Simulation summary

Crystal & System & Functional & Remark & Result \\
\hline
film of Ag(111) on Pt$_2$Si(101) & - & r²SCAN+rVV10 & - & work of interfacial separation per unit area 2.27 J m-2; effective work of adhesion min(W$_{sep}$, 2γ_metal) 2.27 J m-2; contact angle θ 34 °; interfacial spacing d 2.24 Å \\
WSi2 on CdZnTe2(001) & - & r2SCAN & - & interfacial energy per unit area (γ$_{int}$) 2.15 J m-2 \\
crystalline ReW/Al$_2$O$_3$ interface, interfacial oxygen 4.5 nm⁻² & - & r2SCAN & a learned potential made the glass & Φ$_m$,vac (separated metal slab) 5.545 eV; ideal work of separation with unrelaxed surfaces 2.760 J m-2 \\
Bi(01$\bar{1}$2) on a monoclinic ZrO$_2$(11$\bar{1}$) substrate & - & r²SCAN+rVV10 with HSE06 band edges & this method failed a lab check: a barrier's change between two metals on one substrate & electron barrier height 1.44 eV; hole barrier height 3.77 eV \\
film of Ti$_5$Sn$_3$ on 4H-SiC(0001) & - & r²SCAN with HSE06 band edges & this method failed its lab check & electron barrier height 0.89 eV; hole barrier height 2.24 eV \\
hydrogen interstitial at the Ti$_5$Si$_3$(0001)/Si(111) interface & 1.95×10¹⁴ per cm² & r2SCAN & an idealized interface; this method failed its lab check & electron Schottky barrier height shift, doped minus undoped -0.04 eV \\
cubic GeTe(100) with a TeO$_2$(101) overlayer & - & r²SCAN+rVV10 & - & interface separation energy 0.42 J m-2; smallest cross-interface atomic separation 1.93 Å; interfacial dipole -0.52 eV \\
film of TiCo$_2$ on 4H-SiC(000$\bar{1}$) & - & r²SCAN with HSE06 band edges & this method failed its lab check & electron barrier height 1.07 eV; hole barrier height 2.07 eV \\
Al$_{0.375}$Ga$_{0.625}$As$_{0.9375}$P$_{0.0625}$/AlAs heterojunction on a (001) GaAs substrate & - & HSE06+SOC & - & conduction band offset E$_c$(AlAs) − E$_c$(Al$_{0.375}$Ga$_{0.625}$As$_{0.9375}$P$_{0.0625}$) -0.234 eV; valence band offset E$_v$(Al$_{0.375}$Ga$_{0.625}$As$_{0.9375}$P$_{0.0625}$) − E$_v$(AlAs) 0.347 eV; computed band gap of Al$_{0.375}$Ga$_{0.625}$As$_{0.9375}$P$_{0.0625}$ 1.858 eV; computed band gap of AlAs 1.971 eV \\
film of Ni$_2$Ga$_3$ on 6H-SiC(0001) & - & r2SCAN & - & interfacial energy per unit area (γ$_{int}$) 2.10 J m-2 \\
Re3B on GaSb(110) & - & r²SCAN with HSE06 band edges & this method failed its lab check & electron barrier height 0.18 eV; hole barrier height 0.35 eV \\
film of Hf$_5$Ga$_3$ on 4H-SiC(000$\bar{1}$) & - & r²SCAN with HSE06 band edges & this method failed its lab check & electron barrier height 1.02 eV; hole barrier height 2.12 eV \\
SrTe(100)/hexagonal MoS$_2$(0001) heterointerface & - & r²SCAN+rVV10 with HSE06 band edges & - & valence band offset E$_v$(SrTe) − E$_v$(MoS$_2$) 0.96 eV; conduction band offset E$_c$(SrTe) − E$_c$(MoS$_2$) 1.71 eV \\
Si0.75Ge0.25/Si0.4375Ge0.5625 on Si0.25Ge0.75(110) & - & HSE06+SOC & - & conduction band offset E$_c$(Si$_{0.4375}$Ge$_{0.5625}$) − E$_c$(Si$_{0.75}$Ge$_{0.25}$) 0.209 eV; valence band offset E$_v$(Si$_{0.75}$Ge$_{0.25}$) − E$_v$(Si$_{0.4375}$Ge$_{0.5625}$) -0.168 eV; computed band gap of Si$_{0.75}$Ge$_{0.25}$ 0.917 eV; computed band gap of Si$_{0.4375}$Ge$_{0.5625}$ 0.958 eV \\
crystalline HfMoN2 on amorphous ZrO2 with 7 O/nm² between them & - & r²SCAN with HSE06 band edges & a learned potential made the glass; doubtful & hole barrier height 2.988 eV \\
TaB$_2$(10$\bar{1}$1) on an Y$_2$SiO$_5$(20$\bar{1}$) substrate & - & r²SCAN+rVV10 with HSE06 band edges & this method failed a lab check: a barrier's change between two metals on one substrate & electron barrier height 2.39 eV; hole barrier height 4.17 eV \\